{"compound": "PbO2", "space_group": "C2/m", "system": "+3% uniaxial strain along [010]", "method": "HSE06", "remark": "doubtful", "calculated smallest direct gap [eV]": 0.907}
{"compound": "SnZr2S3Se3", "space_group": "No. 156", "method": "optB88-vdW", "calculated smallest direct gap [eV]": 1.212}
{"compound": "Cd4SSeTe2", "space_group": "R3m", "method": "HSE06", "calculated smallest direct gap [eV]": 0.914}
{"compound": "RbY2TlSe4", "space_group": "P-6m2", "method": "HSE06", "calculated smallest direct gap [eV]": 3.378}